A-type La2O3, Cr-for-La substitution, charge -1, spin 2, about C1 symmetry, nucleus: Cr with 4 O at 2.00 to 2.11 Å, part of the defect and with the most spin / DD-PBE0 on HSE06 geometries / net spin within the atom's Voronoi cell: 3.723 electrons